Calculated properties

| Crystal | Space group | System | Method | Remark | Formation energy [eV] |
|---|---|---|---|---|---|
| Ga<sub>2</sub>PAs | R3m, no. 160 | neutral Ga-on-As antisite defect (site 2 of 2), relative to the pure elements, supercell of 32 atoms | GGA-PBE | doubtful: it includes the strain energy of another functional's geometry | 1.66 |
| Zn3SSeTe | P3m1 | point defect S_Se^0, 24-atom host supercell, chemical potentials taken from the elemental phases | PBE+D3 | doubtful: it includes the strain energy of another functional's geometry | -0.35 |
| Sc<sub>3</sub>In<sub>2</sub>AlN<sub>6</sub> | P3m1, no. 156 | neutral N monovacancy (site 4 of 6), relative to the pure elements, supercell of 36 atoms | GGA-PBE | - | 3.82 |
| Li<sub>3</sub>Ga<sub>2</sub> | R-3m, no. 166 | neutral Ga monovacancy, supercell of 35 atoms, under gallium-rich conditions | GGA-PBEsol | - | 1.37 |
| Nb<sub>6</sub>InSn | Pm-3, no. 200 | neutral Sn-on-In antisite defect, relative to the pure elements, supercell of 32 atoms | PET-OMAD-S (machine-learned potential) | - | -0.86 |
| WSiC<sub>2</sub> | P3m1, no. 156 | neutral C monovacancy (next to 4 W), relative to the pure elements, supercell of 32 atoms | revTPSS | doubtful: it includes the strain energy of another functional's geometry | -0.12 |
| GeSiO4 | C2221 | neutral O vacancy (site 1 of 2), 24-atom cell, from the pure elements | r2SCAN meta-GGA | - | 4.24 |
| ZrCuSiAs | P4/nmm, no. 129 | neutral Si monovacancy, relative to the pure elements, supercell of 32 atoms | MACE-MPA-0 (machine-learned potential) | - | 2.22 |